crystal, space group, system, functional, remark, result, measured
Ba3Ca2Au3, Cmcm, -, r2SCAN, -, formation energy -0.6 eV per atom, -
beta-monocalcium silicate, P-1, -, DD-RSH-CAM, -, theoretical excess of the least direct gap over the band gap by DD-RSH-CAM 0.16 eV, -
1T-vanadium(IV) selenide, P-3m1, -, r2SCAN, the magnetic order is undecided, net magnetic moment 0.4 μB per atom, -
Hf2NbC2, C2/c, -, PBEsol, -, volume 14 Å³ per atom, -
Ba3Y2WO9, Immm, -, r2SCAN, -, net magnetic moment 0.0 μB per atom, -
beta-chromic arsenate, -, -, r²SCAN+rVV10, -, formation energy -1.8 eV per atom, CrAsO4 (phase not stated): formation enthalpy = -1062.1 kJ/mol (298.15 K)
TaCd8Zn7Si16P32, I-4, -, r2SCAN, -, formation energy -0.3 eV per atom, -
ZrSb, P63/mmc, (20-21) surface, r2SCAN, -, surface energy 1.0 J/m², -
Na3Fe3TiO8, P2/m, start: r²SCAN, spin-polarised G0W0@r²SCAN, -, margin from the conduction edge up to the lowest empty d level by G0W0 from r2SCAN 0.00 eV, -
ordered Ta2.5Nb2.5Mo, C2/m, isolated Cu solute atom, r2SCAN, -, heat of solution of Cu 0.29 eV; heat of solution of Cu at saturation 0.32 eV; change of volume by one atom of Cu -5.6 Å³; excess of the heat at saturation over that from the element 0.03 eV, -
Y3GaO6, Cmc21, (110) face, "DD-RSH-CAM, as a correction to r²SCAN", -, ionisation energy by DD-RSH-CAM 7.14 eV; electron affinity by DD-RSH-CAM 0.29 eV, -
BaSr2(AsO4)2, R-3m, -, r2SCAN, -, hole self-trapping energy 1.006 eV; depth of the self-trapped hole's level 2.81 eV, -